Sc4C2BiP (P-6m2)
functional: DFT (r2SCAN)
interband ε2 (0.5 eV): 24
interband ε2 (0.75 eV): 17
interband ε2 (1 eV): 12
interband ε2 (1.25 eV): 7.5
interband ε2 (1.5 eV): 7.1
interband ε2 (2 eV): 12

Ni₄LaCaGe₄ (P4/mmm, No. 123)
functional: DFT (r2SCAN)
interband ε2 (3 eV): 9.8
interband ε2 (5 eV): 8.8